Computed values

[PBE+D3(BJ)] orthorhombic Mo3ReS8 (Imm2), +1.2% [100] uniaxial strain: cell length a = 3.171 Å, unit-cell parameter b = 24.03 Å, cell parameter along the c axis = 5.438 Å, volumetric mass density = 5.855 g/cm^3, average nearest-neighbor distance = 2.392 Å, shortest Mo–X distance (X in the first shell) = 2.397 Å
[PET-OMAD-S+D3(BJ) (machine-learned potential)] tetragonal CsRbBa2Cl6 (P4/mmm): mean atomic volume = 40 Å3/atom
[DFT-PBE] farringtonite Mg3P2O8 (P2_1/c), strained +3% in shear between [100] and [010]: strain-induced change in total energy = 1.378 meV/atom, tangential stress = 1.164 GPa
[DFT-PBEsol] trigonal Ga3Te2S (P-3m1), P-3m1 ordering, 33% unlike pairs: calculated E_g = 0.0 eV
[DFT (LDA)] trigonal NbPBr (P3m1), constrained to the NbAsBr lattice: density of states N(E) averaged over approximately E_F ± 0.2 eV = 1.026 states/eV per atom, mean carrier speed at the Fermi energy = 2.519 10⁵ m/s
[WC] orthorhombic CoPtPAs (Pmm2): calculated E_g = 0.0 eV
[DFT-PBEsol] NaO3Cl (P21/m): conduction-band effective mass = 2.41 m_0
[DFT-HSE06] tetragonal hafnium germanate (HfGeO4) (I4_1md): calculated smallest valence-to-conduction band gap at the same k-point = 3.465 eV
[DFT-PBE] orthorhombic AgGaSSe (I2_12_12_1): volumetric mass density = 4.994 g/cm^3, average nearest-neighbor distance = 2.428 Å, cell length a = 5.824 Å, unit-cell parameter b = 5.995 Å, cell parameter along the c axis = 10.99 Å, average distance from the Ag site to its 4 nearest neighbors = 2.617 Å
[DFT-PBEsol] rhombohedral Sc2InAlO6 (R3), constrained to the Sc2GaAlO6 lattice: calculated E_g = 4.1 eV
[rSCAN] trigonal ZrSi5C5Sn (P3m1): density of states N(E) averaged over approximately E_F ± 0.4 eV = 0.174 states/eV per atom
[PET-OMat-S (machine-learned potential)] tetragonal ThFe4Al8 (I4/mmm): E_f = -0.4 eV per atom
[GLLB-SC] orthorhombic barium dihydride, +2.4% [100] uniaxial strain: calculated smallest valence-to-conduction band gap at the same k-point = 6.084 eV
[MACE-MPA-0 (machine-learned potential)] rhombohedral Y2ScGaN4 (R-3m), constrained to the Y2ScInN4 lattice (remark: without LO-TO splitting): highest optical phonon frequency at Γ = 529 cm^-1
[DFT (LDA)] monoclinic RbYAl8 (C2/m), +0.5% biaxial strain parallel to (010) (remark: doubtful): density of states N(E) averaged over approximately E_F ± 0.2 eV = 0.279 states/eV per atom
[DFT-PBE] rhombohedral Ag2TaNbO6 (R3) (remark: without LO-TO splitting): highest optical phonon frequency at Γ = 865 cm^-1
[revPBE+D3] Bi2Sb2S3Se3 (R3m): harmonic average of the effective mass of holes over crystal directions = 0.232 m_0
[DFT-PBE] orthorhombic BaCaPI (Pmm2): mean atomic volume = 45 Å3/atom
[AM05] orthorhombic WGeSi (Amm2), +2% [010] uniaxial strain, lateral dimensions fixed (remark: doubtful): density of states N(E) averaged over approximately E_F ± 0.4 eV = 0.181 states/eV per atom
[LDA (VWN)] rocksalt copper monoxide, constrained to the NiO lattice: density of states N(E) averaged over approximately E_F ± 0.2 eV = 0.730 states/eV per atom, mean carrier speed at the Fermi energy = 4.690 10⁵ m/s
[DFT-PBE] wurtzite cadmium(II) selenide (P6_3mc): calculated smallest valence-to-conduction band gap at the same k-point = 0.535 eV; vs experiment: band gap = 1.7 eV (bulk)
[DFT (LDA)] rhombohedral Ta2Nb2MoC5 (R-3m): density of states N(E) averaged over approximately E_F ± 0.2 eV = 0.381 states/eV per atom
[SevenNet-l3i5 (machine-learned potential)] tetragonal Ag2PtZn (P4/mmm) (remark: doubtful: it relaxed to a cell whose proportions differ from the given one's by over 8%): lowest zone-centre optic mode frequency (negative when imaginary) = 93.22 cm^-1
[MACE-MPA-0 (machine-learned potential)] cubic La2TiMnO6 (Fm-3m) (remark: without LO-TO splitting): highest optical phonon frequency at Γ = 668 cm^-1
[DFT-PBEsol] YScAl2N4 (P2/m): calculated smallest valence-to-conduction band gap at the same k-point = 0.554 eV
[DFT-PBEsol] B11 TiCu, at 2 gigapascals: density of states N(E) averaged over approximately E_F ± 0.2 eV = 0.608 states/eV per atom, mean carrier speed at the Fermi energy = 3.766 10⁵ m/s
[DFT-PBEsol] rhombohedral RuPt (R-3m), -0.5% biaxial strain parallel to (0001): lowest zone-centre optic mode frequency (negative when imaginary) = 123.3 cm^-1
[rev-vdW-DF2] orthorhombic palladium diselenide (PdSe2) (Pbca): density of states N(E) averaged over approximately E_F ± 0.4 eV = 0.574 states/eV per atom, E − E_pyrite = -0.140 meV/atom
[DFT-HSE06] thallium monobromide (TlBr), 2D sheet: calculated E_g = 3.8 eV
[PET-OMat-S (machine-learned potential)] monoclinic Mn5Fe5B4Si2 (Cm): E_f = -0.4 eV per atom
[DFT (LDA)] V2Ni (Fm-3m), at 6 GPa: mean atomic volume = 13 Å3/atom
[rev-vdW-DF2] trigonal Sc2Ge2Te5 (P-3m1), +1.5% biaxial strain parallel to (0001): strain-induced change in total energy = 3.116 meV/atom, average in-plane stress (tensile positive) = 1.180 GPa